First-principles data

formula & symmetry & system & experimental value & method & remark & result \\
\hline
MgNi4O8 & R-3m & - & - & r²SCAN+U & without scattering by spins & lattice thermal conductivity along the a axis at 300 K from the Boltzmann transport equation with r2SCAN+U 44.46 W m⁻¹ K⁻¹; κ$_{lat}$,b (300 K, BTE, r²SCAN+U) 44.46 W m⁻¹ K⁻¹; c-axis lattice thermal conductivity at 300 K from the Boltzmann transport equation with r2SCAN+U 9.68 W m⁻¹ K⁻¹; maximum directional κ$_L$ at 300 K from the r2SCAN+U phonon Boltzmann transport equation 44.46 W m⁻¹ K⁻¹; r2SCAN+U BTE mean phonon thermal conductivity at 300 K neglecting phonon-isotope scattering 34.19 W m⁻¹ K⁻¹ \\
NaZn2GaTe4 & I-42m & - & - & r²SCANh & - & volume per atom 31.1 Å^3/atom \\
Fe$_2$Si & P$\bar{3}$m1 & - & Fe2Si (phase not stated): formation enthalpy -77.9 kJ/mol & r²SCAN+rVV10 & - & heat of formation -0.23 eV/atom \\
Sc$_4$Zn$_3$In & R$\bar{3}$m & - & - & r2SCAN meta-GGA & - & heat of formation -0.44 eV/atom \\
Tc3Co4Si & I4/mmm & (114) surface & - & r2SCAN meta-GGA & - & electron work function 4.89 eV \\
Be2GeSiN4 & I-4 & - & - & r²SCAN+rVV10 & - & heat of formation -1.14 eV/atom \\
Sr2Ge3O8 & C2/m & - & - & r²SCAN0 & - & heat of formation -2.33 eV/atom \\
Sr3Hf2O7 & Ccce & - & - & r²SCAN+rVV10 & - & ρ 7.02 g/cc; ΔE vs. competing phases 14 meV atom⁻¹; atomization energy per atom 6.85 eV/atom \\
PbSb2O6 & P-31m & - & - & an optimally tuned hybrid (PBE-based, with a spin-orbit correction) & - & offset of the lowest direct gap above the band gap, calculated with the optimally tuned hybrid 0.40 eV \\
CuAuS & Cmcm & temperature: 100 & - & r2SCAN meta-GGA & - & r2SCAN-BTE phonon thermal conductivity at 100 K, maximised over all directions 14.17 W m⁻¹ K⁻¹; r2SCAN-BTE orientationally averaged lattice thermal conductivity at 100 K in the isotopically pure limit 10.40 W m⁻¹ K⁻¹; four-phonon scattering fraction for heat-carrying modes at 100 K from the Boltzmann transport equation with r2SCAN 8.3 %; r2SCAN BTE mean free path Λ$_{50}$ at 50% thermal conductivity accumulation at 100 K 82.6 nm; r2SCAN phonon thermal conductivity in the a direction at 100 K from Boltzmann transport theory 14.17 W m⁻¹ K⁻¹; lattice contribution to the thermal conductivity along b at 100 K (Boltzmann transport, r2SCAN meta-GGA) 5.75 W m⁻¹ K⁻¹ \\
Cu2ZnSiSe2S2 & C2 & (001) surface & - & r2SCAN meta-GGA & - & E$_{surf}$ 0.64 J/m2 \\
Sr$_5$YO$_6$ & C2/m & - & - & phonons alone in r²SCAN, at 300 K & - & electron MFP at 300 K (r²SCAN, incl. SOC correction if any) 10.4 nm; ρ$_{ph}$(300 K) from r2SCAN with any SOC correction 32.20 uOhm cm \\
Sr$_5$Bi$_3$N & P6$_3$/mcm & - & - & r²SCAN+rVV10 & - & modulus of rigidity 25 GPa; modulus of elasticity 61 GPa \\
wurtzite-stannite Cu$_2$CdGeS$_4$ & - & - & - & r2SCAN meta-GGA & - & r2SCAN-BTE phonon thermal conductivity at 300 K, maximised over all directions 4.86 W m⁻¹ K⁻¹ \\
CuIn$_5$Se$_4$S$_4$ & C2 & temperature: 600, bands: hse06, carriers: electrons, doping: 19 & - & strained cells' stresses (r²SCAN) & - & P-wave modulus (AMSET input) 58 GPa \\
LiNb2O5 & P-1 & - & - & r2SCAN meta-GGA & the magnetic order is undecided & magnetic moment per atom 0.12 Bohr magnetons per atom \\
ordered Cd$_{0.5}$Zn$_{0.5}$GeP$_2$ & I$\bar{4}$ & - & - & Boltzmann equation in r²SCAN & - & Wigner coherence term as a fraction of the total lattice thermal conductivity at 300 K (r2SCAN, Boltzmann transport) 0.42 %; anisotropy factor κ$_{lat}$(max)/κ$_{lat}$(min) at T = 300 K from the BTE with the r2SCAN meta-GGA 1.00; lowest directional κ$_L$ at 300 K (r2SCAN, phonon BTE) 19.37 W m⁻¹ K⁻¹; average relative linewidth ⟨Γ/ω⟩ at 300 K from the r2SCAN phonon Boltzmann equation 0.66 %; lattice thermal conductivity (κ$_{xx}$ + κ$_{yy}$ + κ$_{zz}$)/3 at 300 K (r2SCAN, BTE) 19.42 W m⁻¹ K⁻¹ \\
K3HoSi2O7 & P63/mcm & - & - & PBE0 & - & clamped-ion dielectric permittivity ε(∞) 2.56 \\
Ag2HgGeTe3Se & Cm & - & - & Boltzmann equation in r²SCAN & - & mode-averaged phonon linewidth normalized by frequency at 300 K with the r2SCAN meta-GGA 9.8 % \\
cubic CsFeO$_2$ & - & - & - & r²SCAN+U & - & heat of formation -1.76 eV/atom \\
La2Ga2Se & R-3m & - & - & r²SCAN+D4 & - & heat of formation -1.44 eV/atom \\
Ge$_2$Te$_3$ & P$\bar{3}$1m & - & - & HSE06 hybrid DFT & - & magnetic moment per atom 0.00 Bohr magnetons per atom \\
HfSnO$_3$(0001) & R$\bar{3}$ & - & - & r²SCAN+rVV10 & - & VBM depth below vacuum 5.27 eV \\
GdMnSi & P4/nmm & - & - & r²SCAN+rVV10 & - & ħω_p,a 1.54 eV; plasma frequency ω$_p$ along b 1.54 eV; ħω_p,c 1.47 eV; ω$_p$ (maximum over directions) 1.54 eV; squared plasma energy (ħω_p)² of the majority spin channel less that of the minority channel 0.4 eV² \\